At the HSE06 level, Gd6TeO12 (space group R-3) shows an electron effective mass of 0.62 electron masses.

At the DD-RSH-CAM level, Ge4SSeTe2 (space group Pm) shows a theoretical smallest direct gap of 1.062 eV.

At the PBEsol level, Mo3RhAl4 (space group Cmmm) shows a bulk modulus of 187 GPa.

At the r²SCAN level, InCu4Sn (space group F-43m) (at the lattice parameters of AgCu4Sn) shows an electron-phonon coupling constant λ of 0.244 and an electrons' mean free path at 300 K of 19.04 nm.

At the rVV10 level, cadmium dichloride (space group R-3m) shows a highest zone-centre vibration of the computed cell of 232.9 cm⁻¹.

At the PBEsol+D3 level, Sb2S2Te (space group R-3m) shows an electron effective mass of 0.11 electron masses.

At the LDA level, Al2BAs3 (space group I-4m2) (under an applied pressure of 2 GPa) shows a theoretical smallest direct gap of 0.881 eV.

According to PBEsol+SOC, TiRhSn (space group P6_3/mmc) has a volume of 16.4 Å³ per atom.

According to r²SCAN, CaBa4Se3S2 (space group Cm) (at the lattice parameters of CaPb4Se3S2) has a static dielectric constant of 12.1.

At the OFR2 level, Ti2NbSi2 (space group P4/mbm) (uniaxial [110] strain of +3%) shows a volume of 15.4 Å³ per atom.

According to PBEsol, HfTiRuPtSb2 (space group Cc) (uniaxial [010] strain of +1.6%) (remark: without LO-TO splitting) has a highest zone-center phonon of 251 cm⁻¹.

At the PBEsol level, Al6Si5 (space group R-3c) shows a theoretical band gap of 0.50 eV.